Computed values

Formula & System & Method & Remark & Result \\
\hline
the aqueous oxidation of the Si-Sb bond of SiH2(OH)-SbH2 (a cluster model of antimony-doped silicon) by peracetic acid & 3 further explicit waters, etchant at 1 mol/L, multistep oxidation & ωB97M-V/C-PCM//B3LYP-D4 & this method missed its lab check; B3LYP-D4 and ωB97M-V disagree, so the saddle may be misplaced & Gibbs free energy barrier at 25 °C (largest rise from the reactants or any preceding minimum) 101.9 kJ/mol; log10 of the per-bond transition state theory rate in s⁻¹ at 25 °C in 1 M etchant -5.1 \\
acid hydrolysis of the Si–O bond in the SiO$_{2}$ cluster model Si(OH)$_{3}$-OSiH$_{3}$ by aqueous H$_{3}$O⁺ & 3 further explicit waters, etchant at 1 mol/L, an alternative to the lowest path found, associative path & DLPNO-CCSD(T)/CBS//B3LYP-D4 plus ωB97M-V/SMD solvation & this method missed its lab check; probably too high, as the hydronium must stay beside the bond & Gibbs free energy barrier at 25 °C (largest rise from the reactants or any preceding minimum) 97.4 kJ/mol \\
Ge wet-etch step modeled by Ge-Ge cleavage of the GeH(OH)$_{2}$-GeH$_{3}$ cluster with HF in water & 3 further explicit waters, etchant at 1 mol/L, an alternative to the lowest path found, direct path with no adduct & ωB97M-V/SMD//B3LYP-D4 & this method missed its lab check; ωB97M-V's barriers for Ge and SiGe are far above those from measured etch rates & Gibbs free energy barrier at 25 °C (largest rise from the reactants or any preceding minimum) 142.8 kJ/mol \\
the aqueous cleavage of the Si-Si bond of SiH2(OH)-SiH3 (a cluster model of silicon) by HF & 3 further explicit waters, etchant at 1 mol/L, an alternative to the lowest path found, associative path & DLPNO-CCSD(T)/CBS//B3LYP-D4 plus ωB97M-V/SMD solvation & this method missed its lab check & Gibbs free energy barrier at 25 °C (largest rise from the reactants or any preceding minimum) 93.8 kJ/mol \\
oxidation of the Si–Si bond in the silicon cluster model Si(SiH$_{3}$)$_{2}$(OH)-SiH$_{3}$ by HO$_{2}$⁻ in aqueous solution & no further explicit waters, etchant at 1 mol/L, an alternative to the lowest path found, multistep oxidation & ωB97M-V/C-PCM//B3LYP-D4 & this method missed its lab check; rough, as a constrained structure stands in for a saddle; with so few waters the separated reactants lie too high, so the etchant seems too reactive & Gibbs free energy barrier at 25 °C (largest rise from the reactants or any preceding minimum) 50.5 kJ/mol \\
Si(SiH$_{3}$)$_{3}$-Br + OH⁻ (Si-Br cleavage in water, cluster model of halogen-etched Si) & 3 further explicit waters, etchant at 1 mol/L, direct path with no adduct & PBE0-D3(BJ)/SMD//B3LYP-D4 & this method missed its lab check; rough, as its top isn't a saddle & Gibbs free energy barrier at 25 °C (largest rise from the reactants or any preceding minimum) 44.8 kJ/mol; log10 of the per-bond transition state theory rate in s⁻¹ at 25 °C in 1 M etchant 4.9 \\
aqueous Ge-O scission with HCl as the etching species (Ge(OH)$_{2}$F-OGe(OH)$_{3}$ cluster for GeO$_{2}$) & 3 further explicit waters, etchant at 1 mol/L, its parts already together, associative path & PBE0-D3(BJ)/SMD//B3LYP-D4 & this method missed its lab check & Gibbs free energy barrier at 25 °C (largest rise from the reactants or any preceding minimum) 28.8 kJ/mol; common logarithm of the transition-state theory (TST) rate per bond per second with 1 molar pre-associated etchant at 25 °C 7.7 \\
aqueous cleavage of the Si-O bond of Si(OSiH3)3-OH (a cluster model of SiO2) by OH⁻ & 3 further explicit waters, etchant at 1 mol/L, associative path & LC-ωPBE-D3(BJ)/SMD//B3LYP-D4 & this method missed its lab check & Gibbs free energy barrier at 25 °C (largest rise from the reactants or any preceding minimum) 73.2 kJ/mol; log10 of the per-bond transition state theory rate in s⁻¹ at 25 °C in 1 M etchant 0.0 \\
aqueous-phase Si–O bond scission in the SiO$_{2}$ cluster model SiF$_{3}$-OSiH$_{3}$ by HF in the presence of HCl & 3 further explicit waters, etchant at 1 mol/L, its parts already together, an alternative to the lowest path found, associative path & LC-ωPBE-D3(BJ)/SMD//B3LYP-D4 & this method missed its lab check & Gibbs free energy barrier at 25 °C (largest rise from the reactants or any preceding minimum) 56.6 kJ/mol \\
the aqueous cleavage of the Si-H bond of Si(BH3⁻)(SiH3)(OH)-H (a cluster model of silicon with boron) by water & 3 further explicit waters, in pure water, direct path with no adduct & LC-ωPBE-D3(BJ)/SMD//B3LYP-D4 & this method missed its lab check & Gibbs free energy barrier at 25 °C (largest rise from the reactants or any preceding minimum) 148.3 kJ/mol; log10 of the Eyring rate constant per bond (s⁻¹) in pure water at 25 °C -13.2 \\
breaking of the Si–Br bond in SiH$_{3}$-Br by aqueous OH⁻ & 3 further explicit waters, etchant at 1 mol/L, direct path with no adduct & r²SCAN-D4/SMD//B3LYP-D4 & this method missed its lab check; rough, as its top isn't a saddle & Gibbs free energy barrier at 25 °C (largest rise from the reactants or any preceding minimum) 29.1 kJ/mol; log10 of the per-bond transition state theory rate in s⁻¹ at 25 °C in 1 M etchant 7.7 \\
Sn-O bond breaking (Sn-oxo resist model cluster: Sn(CH$_{3}$)(OH)$_{2}$-OSn(OH)$_{2}$CH$_{3}$, reagent: NH$_{3}$, solvent: water) & 3 further explicit waters, etchant at 1 mol/L, a path on which the metal first binds the new group & ωB97M-V/SMD//B3LYP-D4 & this method missed its lab check; the metal has fewer neighbors than in many solids, so may react far more easily than its film; the metal may hold too few waters; ωB97M-V's barriers on metals are below measured ones; forms with a further bridge, which can be much lower, were left out & Gibbs free energy barrier at 25 °C (largest rise from the reactants or any preceding minimum) 24.8 kJ/mol; log10 of the per-bond transition state theory rate in s⁻¹ at 25 °C in 1 M etchant 8.4 \\
aqueous cleavage of the Si-O bond of SiF3-OAs(OH)2 (a cluster model of arsenic-doped oxide) by HF with H3O⁺ & 3 further explicit waters, etchant at 1 mol/L, its parts already together, an alternative to the lowest path found, associative path & r²SCAN-D4/SMD//B3LYP-D4 & this method missed its lab check & Gibbs free energy barrier at 25 °C (largest rise from the reactants or any preceding minimum) 27.9 kJ/mol \\
aqueous cleavage of the Si-H bond of Si(SiH3)3-H (a cluster model of silicon) by HF with HCl & 3 further explicit waters, etchant at 1 mol/L, its parts already together, direct path with no adduct & ωB97M-V/SMD//B3LYP-D4 & this method missed its lab check & Gibbs free energy barrier at 25 °C (largest rise from the reactants or any preceding minimum) 97.9 kJ/mol; common logarithm of the transition-state theory (TST) rate per bond per second with 1 molar pre-associated etchant at 25 °C -4.4 \\
aqueous cleavage of the Si-N bond of Si(SiH3)(NH2)2-NHSiH3 (a cluster model of silicon-rich nitride) by water (helped by H3PO4) & 3 further explicit waters, etchant at 1 mol/L, associative path & ωB97M-V/C-PCM//B3LYP-D4 & this method missed its lab check; probably overstates the barrier, as another protonated group would leave first; ωB97M-V's Si-N barriers are far below those from measured etch rates & overall free-energy barrier ΔG‡ (25 °C, largest climb from the reactants or any earlier minimum, even an off-pathway one) 63.7 kJ/mol; log10 of the per-bond transition state theory rate in s⁻¹ at 25 °C in 1 M etchant 1.6 \\
Ge–F bond cleavage in Ge(OH)$_{3}$-F by HCl in aqueous solution & 3 further explicit waters, etchant at 1 mol/L, its parts already together, associative path & ωB97M-V/SMD//B3LYP-D4 & this method missed its lab check & Gibbs free energy barrier at 25 °C (largest rise from the reactants or any preceding minimum) 28.6 kJ/mol; common logarithm of the transition-state theory (TST) rate per bond per second with 1 molar pre-associated etchant at 25 °C 7.8 \\